compound & symmetry & case & theory & remark & result \\
\hline
alpha-quartz SiO2 & P3221 & C on Si's site next to Ge on Si's site, net spin 1 μB at charge -1 and 0 μB at charge -2 & DFT-r2SCAN & one charge is never the lowest (negative U); the same atoms are lower as another defect & offset ΔQ of the potential energy curve minima for charge states -1 and -2 4.26 amu^½ Å; largest atomic displacement between the -1 and -2 charge states 0.34 angstrom \\
BiSbTe$_3$ & P2/m & antimony-site rhenium (ReSb), atomically ordered alloy & r2SCAN+rVV10 & - & d$_{NN}$(Re–Te) at q = +1 2.75 angstrom; off-center distance of the Re dopant, charge state +1 0.19 angstrom; d$_{NN}$(Re–Te) at q = 0 2.71 angstrom; off-center distance of the Re dopant, charge state 0 0.16 angstrom \\
A-La$_2$O$_3$ & - & lanthanum-site platinum (PtLa), Δμ$_i$ = 0 for all elements, relative to the elemental phases & DFT-HSE06 & a hybrid suits this metal reservoir poorly; not checked against measurements & defect formation enthalpy with the Fermi energy at midgap 7.66 eV; energetically most favorable charge state, Fermi level halfway between VBM and CBM -1 e; formation energy in the +4 charge state with the Fermi level at the valence band maximum 4.18 eV; formation energy in the +1 charge state with the Fermi level at the valence band maximum 6.83 eV; formation energy in the -1 charge state with the Fermi level at the valence band maximum 10.28 eV; formation energy in the -3 charge state with the Fermi level at the valence band maximum 16.96 eV \\
hexagonal GaN & - & germanium–cadmium defect pair (GeGa–CdGa), most stable configuration of each charge state & HSEsol & not checked against measurements & relaxation volume of the defect with charge 0 6.8 Å³; rate of change of formation energy with (001) in-plane biaxial tensile strain at charge 0 -139 meV/%; lowest slope of formation energy vs. tensile strain among defect orientations, uniaxial stress along [100], charge 0 -55 meV/%; strain derivative of the defect formation energy for uniaxial stress along [100] (tensile strain positive), charge state 0, maximum over defect orientations -42 meV/% \\
rutile TiO$_2$/HfO$_2$ (101) superlattice & - & alternating 3 and 1 cation planes, zero stress, space group Pc & DFT-PBEsol & not checked against measurements; the rutile cell can't hold a distortion that may lower it & lowest optical phonon frequency ω(Γ) for the 48-atom cell with no LO-TO correction 58 cm⁻¹; frequency of the highest zone-center optical mode (48 atoms per cell, no LO/TO splitting) 808 cm⁻¹ \\
diamond cubic Si & Fd$\bar{3}$m & tin–selenium defect pair (SnSi–SeSi), total magnetic moment 0 μB for q = +2 and 1 μB for q = +1 & DD-r2SCAN & such values missed their lab check & E$_{em}$^vert (e⁻ capture, initial q = +2) 0.58 eV; vertical electron photoionization energy of the defect in charge state +1 0.66 eV; photon energy of vertical emission on hole capture at charge +1, if radiative 0.49 eV; vertical photoionisation energy for hole release from charge state +2 0.57 eV \\
amorphous HfSiO4 & - & reaction Si-O + CH3OH → Si-OCH3 + H-O of one molecule with one Si-O bond, lowest found in a search over such bonds & PBE0-D3(BJ) on r2SCAN+rVV10 geometries & barely checked against measurements; a learned potential made the glass; probably about 0.2 eV too low, to judge by coupled cluster on molecules; the search is unsure in glasses with a metal; the molecule may have easier ways to react; the attacked bond doesn't fully break & transition-state energy relative to the gas-phase molecule and pristine glass 0.39 eV \\
bare Ta(110) & - & ordered monolayer of the phosphonic acid C11H26NO3P (R-PO(OH)2 → RPO3H* + ½ H2, R = 11-aminoundecyl), 3.72 molecules per nm², 2 per cell & rev-vdW-DF2 & this kind of calculation missed its lab check; such changes were mostly too negative; its size may be too small, as electrons may leak into the layer & work function shift relative to the uncoated surface -3.23 eV \\
Mo & Im$\bar{3}$m & ordered alloy with hafnium at a site fraction x = 1/16 on the molybdenum sublattice, neutral Mo$_{15}$Hf supercell, space group Pm-3m, uniaxial tension along [100], transverse stresses relaxed & DFT-PBEsol & not checked against measurements; earlier instabilities weren't tested & theoretical tensile strength, taken at the first true-stress peak 28.1 GPa; engineering strain at the peak of the tensile stress–strain curve 12.5 %; relative change in ideal tensile strength (ITS) compared with the undoped material -6.6 % \\
wurtzite AlN & P6$_3$mc & yttrium–magnesium defect pair (YAl–MgAl), charge -1, atom: N with 2 Al at 1.81 Å, 1 Mg at 2.03 Å and 1 Y at 2.12 Å, 2.0 Å from the defect & PBEsol ΔSCF on r2SCAN geometries & such values missed their lab check & N 1s BE shift vs. pristine crystal -1.59 eV \\
beta-Si$_3$N$_4$ & P6$_3$/m & nitrogen-site selenium (SeN), N position 2c on the triad axis, defect charge -1, n$_{defect}$ = 1 × 10²⁰ cm⁻³, carrier–phonon scattering omitted & HSE06 (partly with r2SCAN force constants) + T-matrix and Boltzmann transport & the same calculation in r2SCAN missed its lab check on dopants that give free carriers; the defect's scattering is probably a little low; this method makes the pure crystal's conductivity far too high & average phonon-defect relaxation rate 1/τ at 2 THz, force-constant change only 0.64 ns⁻¹; average phonon-defect relaxation rate 1/τ at 3 THz, force-constant change only 8.6 ns⁻¹; average phonon-defect relaxation rate 1/τ at 4 THz, force-constant change only 12 ns⁻¹; average phonon-defect relaxation rate 1/τ at 6 THz, force-constant change only 150 ns⁻¹; average phonon-defect relaxation rate 1/τ at 8 THz, force-constant change only 150 ns⁻¹; average phonon-defect relaxation rate 1/τ at 12 THz, force-constant change only 140 ns⁻¹ \\
Σ3 (111)[1$\bar{1}$0] symmetric tilt CSL boundary in CsCl-type RhAl with Al substituted by Ag & - & on the Al site under the strongest compression, 1 solute/0.61 nm² & DFT-r2SCAN & not checked against measurements & ΔE$_{seg}$ from a substitutional site in bulk RhAl (negative = attractive) 0.02 eV \\